DFT results

r²SCAN+rVV10 run on Pd substituting for Se in free-standing monolayer 2H-WSe2 finished: lowest-energy charge state for a mid-gap Fermi level = 0.00 e
rev-vdW-DF2 run on an adatom of Fe on free-standing monolayer 2H-MoS2 finished: lowest-energy charge state for a mid-gap Fermi level = 0.00 e
DFT-HSE06 run on Cr on Mo's site beside a vacancy of Te in free-standing monolayer 2H-MoTe2 finished: lowest-energy charge state for a mid-gap Fermi level = 0.00 e, stable charge state, max. = 1 e, minimum stable charge state = -2 e
dielectric-dependent range-separated hybrid r²SCAN run on Na adatom on free-standing phosphorene finished: lowest-energy charge state for a mid-gap Fermi level = 1 e, stable charge state, max. = 1 e, minimum stable charge state = -1 e
dielectric-dependent range-separated hybrid r²SCAN run on substitutional V on the W site next to a vacancy of S in a freestanding 2H-WS2 monolayer finished: lowest-energy charge state for a mid-gap Fermi level = -1 e, stable charge state, max. = 1 e, minimum stable charge state = -1 e
rev-vdW-DF2 run on nickel adatom on free-standing single-layer 1T-SnS2 finished: lowest-energy charge state for a mid-gap Fermi level = 0.00 e
DFT-HSE06 run on Ag-for-In substitution in a freestanding monolayer of InSe (remark: a charge is only barely stable) finished: lowest-energy charge state for a mid-gap Fermi level = 0.00 e, stable charge state, max. = 0.00 e, minimum stable charge state = -2 e
r²SCAN+rVV10 run on fluorine adatom on free-standing single-layer 1T-PtSe2 finished: lowest-energy charge state for a mid-gap Fermi level = 0.00 e
DFT-HSE06 run on a vacancy of S in free-standing monolayer GaS finished: lowest-energy charge state for a mid-gap Fermi level = 0.00 e, stable charge state, max. = 1 e, minimum stable charge state = -1 e
r²SCAN+rVV10 run on freestanding monolayer h-BN with Ge substituted at the N site finished: lowest-energy charge state for a mid-gap Fermi level = 0.00 e
DFT-HSE06 run on Bi_ad on free-standing monolayer PdSe2 (pentagonal) finished: lowest-energy charge state for a mid-gap Fermi level = 0.00 e, stable charge state, max. = 1 e, minimum stable charge state = -1 e
DFT-HSE06 run on Cl_S in free-standing monolayer Janus 2H-MoSSe finished: lowest-energy charge state for a mid-gap Fermi level = 1 e, stable charge state, max. = 1 e, minimum stable charge state = 0.00 e
r²SCAN+rVV10 run on Co-for-Hf substitution in a freestanding 1T-phase HfS2 monolayer finished: lowest-energy charge state for a mid-gap Fermi level = -1 e
r²SCAN+rVV10 run on In-for-Bi substitution in a freestanding monolayer of BiOCl finished: lowest-energy charge state for a mid-gap Fermi level = 0.00 e
dielectric-dependent range-separated hybrid r²SCAN run on O_Se adjacent to V_Se in the same Se plane, free-standing 2H-MoSe2 single layer (remark: a charge is only barely stable) finished: lowest-energy charge state for a mid-gap Fermi level = 0.00 e, stable charge state, max. = 1 e, minimum stable charge state = -1 e
rev-vdW-DF2 run on adatom of S on free-standing puckered monolayer SnS finished: lowest-energy charge state for a mid-gap Fermi level = 0.00 e